A vacant aluminum site (Va_Al) in theta-Al2O3 (charge 0, spin 3/2, on the Al site with 4 O at a mean 1.77 Å, about C2 symmetry, nucleus: Al with 6 O at 1.82 to 1.95 Å, part of the defect, 3.58 Å from the atom with the most spin) was studied in r2SCAN on HSE06 geometries (remark: the ground state is unsure; the isotropic part lacks core polarization), where its isotropic ²⁷Al HFCC equals -7.35 MHz and its ²⁷Al anisotropic hyperfine constant b (A∥ = a + 2b) equals 0.30 MHz.